Calculated properties

## 4H-SiC (P63mc), Cl on C's site next to P on C's site, 4H polytype, charge 0, on the C site with 4 Si at 1.88 to 1.90 Å and the C site with 4 Si at 1.89 Å, atom: P with 4 Si at 2.10 to 2.15 Å, part of the defect
r2SCAN results
Bader charge of P (ground state): -2.11 e

## a-In–Ga–Zn–O with cation ratio In:Ga:Zn = 1:1:4, O atom (bonded to 4 Zn; 2.66 Å from the defect) at an O vacancy holding one H (charge -1; as H on metal; the missing O was bonded to 1 In and 2 Zn; nearest metals Zn at 1.6 Å, Zn at 1.8 Å, In at 1.8 Å, In at 2.8 Å and Zn at 2.8 Å)
r2SCAN results
remark: not checked against measurements; a learned potential made the glass; metals trap two of the electrons, and in HSE06 such forms are almost never as stable as charge +1; without the cell's charged background, about 0.2 eV higher per unit of positive charge; with the core hole its sign may differ
initial-state O 1s binding-energy shift (relative to its element's mean in the defect-free film): -0.42 eV
initial-state O 1s binding-energy shift (relative to the same atom without the defect): -0.06 eV

## HfC (hafnium monocarbide) (Fm-3m), stretched along [111], otherwise unconstrained
r2SCAN results
distance between the Hf-C neighbours that the load stretches most (at 0% tensile strain): 2.320 Å
distance between the Hf-C neighbours that the load stretches most (at 1% tensile strain): 2.325 Å
distance between the Hf-C neighbours that the load stretches most (at 2.5% tensile strain): 2.333 Å
distance between the Hf-C neighbours that the load stretches most (at 5% tensile strain): 2.347 Å
distance between the Hf-C neighbours that the load stretches most (at 7.5% tensile strain): 2.362 Å
distance between the Hf-C neighbours that the load stretches most (at 10% tensile strain): 2.378 Å

## hydroxylated β-Ga<sub>2</sub>O<sub>3</sub>(010) at a terminal OH coverage of 5.8 nm⁻² and a bridging OH coverage of 5.8 nm⁻², O atom (in C4H10GaO; bonded to C and Ga, and to Ga of the surface; accepting an H bond from O) of the adsorbed product of the step O-GaEt2* + N2O → O-GaEt(OEt)* + N2 (earlier: GaEt3 binds at O-H and loses Et as C2H6), coverage = 0.73/nm2
r²SCAN ΔSCF on r²SCAN+rVV10 geometries results
remark: its lab check passed, but had no case like this; the product may have lower forms
core-level O 1s binding energy (from the vacuum level of the adsorbate-free surface, calibrated to one measured line): 536.87 eV
core-level O 1s binding-energy shift (relative to the substrate's own line): 1.13 eV
initial-state part of the O 1s shift (relative to the substrate's own line): 0.74 eV
final-state (screening) part of the O 1s shift (relative to the substrate's own line): 0.39 eV

## interstitial H near the HfSiO<sub>4</sub>/Si(001) interface, 0.6 Å into the Si from interface 1, the upper (001) face of Si against HfSiO4, bonded to 1 O at charge +1, bonded to 2 Hf at charge -1
HSE06 results
remark: one site in one model; its depth differs with its charge
net spin moment (charge state +1): 0.00 μB
length of the H atom's shortest bond, to O (charge state +1): 0.969 Å
intrinsic atomic orbital (IAO) charge of the H atom (charge state +1): 0.41 e

## rutile-structured SnO<sub>2</sub>(110) after surface fluorination to 9.3 F/nm², ligand transfer F* + AlCl2(CH3) → Cl* + AlFCl(CH3), which hands Cl to a top Sn atom (originally bonded to 5 O and 1 F), 1.29 nm² surface cell
HSE06-D3(BJ)//r²SCAN+rVV10 results
remark: r2SCAN+rVV10 missed its lab check on barriers; a lower path may exist; sensitive to the slab's thickness
activation barrier (from the adsorbed state): 0.30 eV
transition-state energy (relative to the separated reactants): -1.07 eV
reverse barrier (from the adsorbed products): 0.63 eV

## splitting of Al(CH<sub>3</sub>)<sub>3</sub>* into Al(CH<sub>3</sub>)<sub>2</sub>* and CH<sub>3</sub>* on the aluminum-terminated (110) face of Al<sub>3</sub>Ti already carrying 8.6 adsorbed bromine atoms per square nanometer, surface cell area 1.4 nm²
harmonic transition-state theory on RPBE//rev-vdW-DF2 results
remark: the surface itself rearranges; the layer rearranges into a lower form than its reference; an adsorbed state may be short-lived; it may split as it lands; the layer has a lower arrangement that the search missed; counts from the reactant's rearranged layer; the top may be too high, as its layer is in a higher form than the reactant's; may include a further rebuilding of the surface; the reactant is unbound in this method, so this means little
log10 of the forward rate constant in s⁻¹ (200 °C): -2.5
log10 of the forward rate constant in s⁻¹ (300 °C): -0.3
log10 of the forward rate constant in s⁻¹ (400 °C): 1.3

## Hf(HI)NI3* dissociation into HfNI3* and HI* on the Hf/N-terminated HfN(100) surface
harmonic transition-state theory on optB88-vdW//rev-vdW-DF2 results
remark: the same calculation in rev-vdW-DF2 missed its lab check on barriers; freeing the products takes more than this barrier; only an estimate, as no saddle converged; a reactant or product has no intact minimum
log10 of the forward rate constant in s⁻¹ (200 °C): 9.5
log10 of the forward rate constant in s⁻¹ (300 °C): 10.0
log10 of the forward rate constant in s⁻¹ (400 °C): 10.4

## (101)-oriented alpha-cristobalite SiO<sub>2</sub> with a silanol number of 4.9 OH/nm2 (all single silanols), reaction O-Al(NMe2)2* + NH3 → O-Al(NH2)(NMe2)* + HNMe2 (co-reactant's ligand exchange; following O-H* + Al(NMe2)3 → O-Al(NMe2)2* + HNMe2; the grafted Al is bonded to one O and one OH of the surface), 1.63 nm² supercell
RPBE//r²SCAN+rVV10 results
remark: r2SCAN+rVV10 missed its lab check on barriers; a higher saddle may lie on the way; the saddle covers only a later part of the step; the saddle covers only part of the step
reverse barrier (from the adsorbed products): 0.09 eV

## the reaction AlH2(dmap)* → AlH(dmap)* + H* on Al-terminated Ni2Al3(10-11), dmap: 1-dimethylamino-2-propoxide
RPBE//rev-vdW-DF2 results
remark: this method puts whole depositions too far uphill
reaction energy (each species adsorbed separately): 0.02 eV

## the reaction Ru(Me-amd)2(CO)2* → Ru(Me-amd)2(CO)* + CO* on Ru(0001) precovered with 5.7 CO per nm², 1.59 nm² cell, Me-amd: N,N'-dimethylacetamidinate
harmonic transition-state theory on optB88-vdW//rev-vdW-DF2 results
remark: the same calculation in rev-vdW-DF2 missed its lab check on clean surfaces' barriers; may be too fast, as any rise to the separated fragments isn't counted
log10 of the forward rate constant in s⁻¹ (200 °C): 9.7
log10 of the forward rate constant in s⁻¹ (300 °C): 10.4
log10 of the forward rate constant in s⁻¹ (400 °C): 10.9
log10 of the reaction probability per collision from the gas (300 °C, if the layer doesn't block it): 0.0

## the aqueous conversion of [Ag(C2O4)2(H2O)]³⁻ (tetrahedral, singlet, ligand bound by 3 carboxyl O) to [Ag(C2O4)2]³⁻ (tetrahedral, singlet, ligand bound by 4 carboxyl O), balanced by liquid water; ligand, in any protonation state: oxalate
ωB97M-V/SMD//B3LYP-D4 with 12 explicit outer waters and a learned potential's vibrations results
remark: not checked against measurements; unsure by about 10 kJ/mol
standard Gibbs energy change at 25 °C: 7.0 kJ/mol

## unterminated wurtzite-phase ZnO(10-10), recoil ejection of O from the surface, 1.34 nm² cell at 0 K, topmost O with 3 O-Zn bonds to the surface, kick at 50° from the outward normal and a random open azimuth
r²SCAN+rVV10 on r²SCAN geometries results
remark: not checked against measurements
frozen-atom removal energy (to take neutral O far away with every atom frozen): 6.32 eV

## a-In–Ga–Zn–O with cation ratio In:Ga:Zn = 10:1:1, In atom (bonded to 5 O at 2.02 to 2.19 Å), undefected host, quenched structure no. 6
r2SCAN results
remark: such values missed their lab check, which had only other elements; a learned potential made the glass
quadrupole coupling C_Q of ¹¹⁵In: -88 MHz
field-gradient asymmetry η: 0.70

## the gas-phase abstraction Ru(MeCp)2 + O → Ru(cyclo[C(CH2)CHCHCHCH])(MeCp) + OH
PW6B95-D3(BJ)//ωB97X-D3(BJ) results
remark: the same calculation in ωB97M-V missed its lab check on transition metals' reaction enthalpies
reaction enthalpy at 298 K: -44.2 kJ/mol

## a free-standing (100) film of 3 cation layers cut from polar orthorhombic (Pca21) ZrO2, polar axis c, bare
r²SCAN+rVV10 results
remark: not checked against measurements; it may have no barrier to the lower form; only metastable
polar displacement in the film's middle as a share of the bulk's (along the bulk's direction): 53 %
polar displacement of the cations relative to the anions in the film's middle (in-plane magnitude): 0.153 Å
polar displacement of the cations relative to the anions in the film's middle (out-of-plane magnitude): 0.024 Å

## amorphous In-Ga-Zn oxide (In:Ga:Zn = 1:4:1), O atom (bonded to 1 In, 1 Ga and 1 Zn; 3.62 Å from the defect) at an O vacancy (charge 0; the missing O was bonded to 1 In, 1 Ga and 1 Zn; nearest metals Ga at 1.5 Å, In at 1.8 Å, Zn at 2.5 Å, Ga at 3.3 Å and Ga at 3.5 Å)
LAK on r²SCAN geometries results
remark: such values missed their lab check; a learned potential made the glass
quadrupole coupling C_Q of ¹⁷O: -4.24 MHz

## (0001) surface of AlN with an F : top-Al ratio of 3 : 4, ligand transfer F* + BCl3 → Cl* + BFCl2, which hands Cl to a top Al atom (originally bonded to 3 N and 3 F), 1.33 nm² surface cell
r²SCAN+rVV10 results
remark: not checked against measurements; the polar slab has an unscreened field
energy of the most strongly bound state found (relative to the separated reactants): -2.76 eV
reaction energy (from the most strongly bound state found to the separated products): 2.20 eV

## third intermediate in the aqueous cleavage of the Si-O bond of SiF3-OSn(OH)3 (a cluster model of a silicate of Sn) by HF2⁻, 3 further explicit waters, etchant at 1 mol/L, associative path; at this point: adduct
ωB97M-V/SMD//B3LYP-D4 results
Si-O Wiberg bond order (bond to the leaving group): 0.46
intrinsic atomic orbital charge on the central Si: 1.99 e
intrinsic atomic orbital charge on the leaving O: -0.84 e

## HfO2 (Pca21), C on O's site next to C on O's site, charge +1, spin 1/2, on the O site with 4 Hf at a mean 2.18 Å and the O site with 4 Hf at a mean 2.18 Å, about C1 symmetry, nucleus: O with 4 Hf at 2.12 to 2.26 Å, 2.82 Å from the atom with the most spin
HSE06 results
remark: the electron may be partly the host's own
principal ¹⁷O hyperfine value (smallest in size): -4.33 MHz
principal ¹⁷O hyperfine value (middle in size): -4.41 MHz
principal ¹⁷O hyperfine value (largest in size): -11.3 MHz
core-polarization part of the isotropic ¹⁷O hyperfine coupling: 1.58 MHz

## amorphous Ga-Zn oxide (Ga:Zn = 2:1), Ga atom (bonded to 4 O; 3.10 Å from the defect) at an O vacancy holding two H (charge +2; as one H on metal and a hydroxyl; the missing O was bonded to 2 Ga and 1 Zn; nearest metals Ga at 1.7 Å, Zn at 2.0 Å, Ga at 2.5 Å, Zn at 2.9 Å and Ga at 3.1 Å)
HSE06 on r²SCAN geometries results
remark: such values missed their lab check; a learned potential made the glass; includes a lasting rearrangement of the glass
quadrupole coupling C_Q of ⁷¹Ga: 11.4 MHz

## MgO (magnesia) (Fm-3m), Ag on the Mg site, spin-polarized, total moment 1 μB at charge state +2 and 2 μB at charge state +1
HSE06 results
remark: such values missed their lab check
relaxation energy (charge +2, from the geometry of charge +1): 1.08 eV
Huang Rhys factor (charge +2, from the geometry of charge +1): 15
effective phonon energy (charge +2, along the +2/+1 configuration coordinate): 62 meV
relaxation energy (charge +1, from the geometry of charge +2): 1.30 eV
Huang Rhys factor (charge +1, from the geometry of charge +2): 18
effective phonon energy (charge +1, along the +2/+1 configuration coordinate): 64 meV

## theta-aluminum oxide, O vacancy, O site type: 3 × Al at mean 1.79 Å, spin polarization 1 μB at q = +1 and 0 μB at q = 0, metastable minimum used for q = +1
r²SCAN + one-dimensional multiphonon theory with HSE06 coupling results
remark: one charge is never the lowest (negative U); from an extrapolated curve; such values missed their lab check badly, and real capture can be far faster
direct multiphonon capture cross-section at 300 K (hole capture at charge 0): 1.8e-15 cm²

## the reaction Rh(C2H4)2(Cp)* → Rh(cyclo[CCHCHCHCH])(C2H4)2* + H* on Rh(211) precovered with 7.9 O per nm², 1.78 nm² cell
optB88-vdW//rev-vdW-DF2 results
remark: the same calculation in rev-vdW-DF2 missed its lab check on clean surfaces' barriers; the barrier may be too high, as the path starts above the reactants' lowest state; the clean surface was searched harder than the layer; the clean surface's value is doubtful
energy of the transition state less that on the clean surface, both relative to the gas: 2.42 eV